First-principles data

* Cmcm ZrSi2(010) on Pbam PbZrO3(001): r2SCAN+rVV10 (remark: this method failed a lab check: work of separation) work of separation 1.73 J/m²
* CaI2/SnSe2 vdW heterojunction: r2SCAN+rVV10 with HSE06 band edges electron barrier from the lower sheet into the upper 2.61 eV
* film of Cs2O(0001) on TiO2(100) (P4_2/mnm): r2SCAN+rVV10 with HSE06 band edges valence offset (film less substrate) 2.54 eV, conduction offset (film less substrate) 1.43 eV
* film of ZnGeO3(0001) on InP(111)B: r2SCAN+rVV10 with HSE06 band edges valence offset (film less substrate) -1.91 eV, conduction offset (film less substrate) 1.17 eV
* RuAl(110)/GdAlO3(100): r2SCAN+rVV10 shortest distance across 1.95 Å, interface dipole 1.06 eV
* InSe/In2Se3-down vdW heterojunction: r2SCAN+rVV10 binding energy 11.5 meV/Å², spacing 3.51 Å, interface dipole 0.00946 eV
* hexagonal MoTe2(0001)/Sr3P4(010): r2SCAN+rVV10 work of separation 0.438 J/m², shortest distance across 3.36 Å, interface dipole 0.895 eV
* PtTe2/In2Se3-tet vdW heterojunction: HSE06 with r2SCAN's spin-orbit shift calculated lower sheet's gap 1.50 eV, calculated upper sheet's gap 0.646 eV
* film of SrTiO3(100) on SiC(100) (F-43m), fit 2: r2SCAN+rVV10 with HSE06 band edges valence offset (film less substrate) -1.96 eV, conduction offset (film less substrate) -0.847 eV
* InOCl homobilayer: r2SCAN+rVV10 (remark: this method failed a lab check: normal stiffness) normal stiffness 33.7 GPa/nm
* YGa2(10-11)/Cs2PtC2(10-10), fit 2: r2SCAN+rVV10 with HSE06 band edges (remark: this method failed a lab check: a barrier's change between two metals on one substrate) electron barrier 1.37 eV, hole barrier 0.146 eV
* Ca(OH)2 on MoS2: r2SCAN+rVV10 with HSE06 band edges (remark: this method failed a lab check: barrier for holes) hole barrier from the lower sheet into the upper -0.0810 eV
* MgTl2Se4 homobilayer: r2SCAN+rVV10 normal stiffness 42.9 GPa/nm, shear stiffness 9.19 GPa/nm, gap between the layers' outermost nuclei 2.99 Å
* Re(0001) deposited on HfSiO4(100): r2SCAN+rVV10 spacing 2.08 Å
* AlxGa1−xN (x = 0.8125)/GaN on GaN(0001): HSE06 with spin–orbit coupling (remark: this method failed a lab check: barrier for holes) hole barrier from the first layer into the second -0.427 eV
* InGaAs2(100) [zincblende (110)]/MoSe2(0001), fit 2: r2SCAN+rVV10 work of separation 0.285 J/m², shortest distance across 3.46 Å, interface dipole 0.00452 eV
* R-3c Al2O3(0001) on Fm-3m ThO2(111): r2SCAN+rVV10 work of separation 1.36 J/m², shortest distance across 1.84 Å, interface dipole 0.491 eV
* Pb(001) deposited on ZrC(001): r2SCAN+rVV10 work of separation 1.10 J/m², work of adhesion (at most twice the metal's surface energy) 0.933 J/m², contact angle 0 degrees, spacing 2.44 Å
* film of RbNdO2(10-14) on cubic LaAlO3(110), fit 3: r2SCAN+rVV10 with HSE06 band edges (remark: 4f levels left out) valence offset (film less substrate) 0.710 eV, conduction offset (film less substrate) 0.630 eV
* film of hexagonal CdSe(0001)A on rhombohedral Al2O3(0001), fit 2: r2SCAN+rVV10 with HSE06 band edges valence offset (film less substrate) 3.01 eV, conduction offset (film less substrate) -3.73 eV
* Mg(0001)/Lu2Si2O7(110): r2SCAN+rVV10 with HSE06 band edges (remark: this method failed a lab check: a barrier's change between two metals on one substrate) electron barrier 1.32 eV, hole barrier 5.40 eV
* AlN(10-10)/ScTaO4(110), fit 2: r2SCAN+rVV10 work of separation 2.36 J/m², shortest distance across 1.78 Å, interface dipole -0.128 eV
* Ru(0001) deposited on CaSnO3(001): r2SCAN+rVV10 (remark: this method failed a lab check: a work of adhesion's change between two substrates) work of separation 2.28 J/m², work of adhesion (at most twice the metal's surface energy) 2.28 J/m², contact angle 107 degrees
* P4/nmm SrHCl(001) on Pm-3m SrTiO3(100), fit 4: r2SCAN+rVV10 work of separation 0.306 J/m², shortest distance across 2.89 Å, interface dipole -0.161 eV
* P63/mmc Mo2GaC(0001) on I-42d ZnGeP2(101): r2SCAN+rVV10 shortest distance across 2.39 Å, interface dipole 0.0805 eV
* Nb3Ge(111)/hexagonal Si3N4(0001): r2SCAN+rVV10 with HSE06 band edges (remark: this method failed a lab check: a barrier's change between two metals on one substrate) electron barrier 4.14 eV, hole barrier 1.65 eV
* film of CdTe(110) on BAs(110): r2SCAN+rVV10 with HSE06 band edges valence offset (film less substrate) -0.778 eV, conduction offset (film less substrate) -1.24 eV
* cubic NbN(100)/trigonal Si3N4(10-10): r2SCAN+rVV10 (remark: this method failed a lab check: work of separation) work of separation 2.27 J/m²
* CdF2(110)/CuInS2(110): r2SCAN+rVV10 work of separation 1.18 J/m², shortest distance across 2.11 Å, interface dipole -0.921 eV
* Fd-3m ZnGa2O4(111) on P63/mmc WSe2(0001): r2SCAN+rVV10 work of separation 0.788 J/m², shortest distance across 2.34 Å, interface dipole 0.981 eV
* Ti(11-20) contact to monolayer phosphorene: r2SCAN+rVV10 with HSE06 band edges (remark: the sheet didn't stay whole; this method failed a lab check: a barrier's change between two contacts, against spectra) electron barrier 1.40 eV, hole barrier 0.113 eV
* Fm-3m Pd(111) on R-3m LaSb5O12(10-14): r2SCAN+rVV10 shortest distance across 2.01 Å